First-principles data

tetragonal (P42/nmc) HfO2 with Y on 12.5% of the cation sites and compensating vacancies on 3.12% of the O sites, clamped to the polar phase's (111) plane at 0% biaxial strain, in its own lowest orientation, one quasi-random Hf28Y4O62 cell | r²SCAN+rVV10 (remark: the tetragonal cell is distorted, and is tetragonal only on average) | average AIM (Bader) charge of Y 2.26 e | average AIM (Bader) charge of Hf 2.73 e | average AIM (Bader) charge of O -1.38 e
Y-doped tetragonal (P42/nmc) ZrO$_2$ with Y on 6.25% of cation sites and compensating vacancies on 1.56% of O sites, film constrained in plane to the (001) net of the polar phase, biaxially strained by -3%, own lowest-energy orientation, alloy modeled by one Zr$_{30}$Y$_2$O$_{63}$ SQS | r²SCAN+rVV10 | average AIM (Bader) charge of Y 2.25 e | average AIM (Bader) charge of Zr 2.69 e | average AIM (Bader) charge of O -1.35 e
tetragonal (P42/nmc) Hf0.5Zr0.5O2 with Y on 6.25% of the cation sites and compensating vacancies on 1.56% of the O sites, stress-free, one quasi-random Hf15Zr15Y2O63 cell | r²SCAN+rVV10 | average AIM (Bader) charge of Y 2.26 e | average AIM (Bader) charge of Hf 2.73 e | average AIM (Bader) charge of Zr 2.70 e | average AIM (Bader) charge of O -1.36 e
(Y, Ta)-codoped t-ZrO$_2$ (P42/nmc) with dopants on 6.25% and 6.25% of cation sites, respectively, film constrained in plane to the (001) net of the polar phase, biaxially strained by -2%, own lowest-energy orientation, alloy modeled by one Zr$_{28}$Y$_2$Ta$_2$O$_{64}$ SQS | r²SCAN+rVV10 | average AIM (Bader) charge of Y 2.26 e | average AIM (Bader) charge of Zr 2.70 e | average AIM (Bader) charge of Ta 3.00 e | average AIM (Bader) charge of O -1.34 e